Computed values

We ran HSE06 hybrid DFT on Rb2NaMnH6 (P-3m1) (remark: doubtful: differences from other cells or methods may come from unequal k-meshes, smearings or other settings) and found that its largest local spin magnetic moment μ_spin is 1.764 μ_B.
We ran TASK on Ca2VO4 (Pbam) and found that its largest local spin magnetic moment μ_spin is 1.123 μ_B.
We ran LMBJ on NiO (R-3m, #166) and found that its largest local spin magnetic moment μ_spin is 1.740 μ_B. Measurements on it find an ordered moment of 2 μB (rhombohedral, for Ni, neutron diffraction).
When W substituting for V in Bi4V2O11 (P-1) (1 in 4) is calculated with HISS (remark: doubtful: differences from other cells or methods may come from unequal k-meshes, smearings or other settings), the largest local spin magnetic moment μ_spin is 0.757 μ_B.